BaKSb in F-43m / SOGGA / electron effective mass m*: 0.22 m_0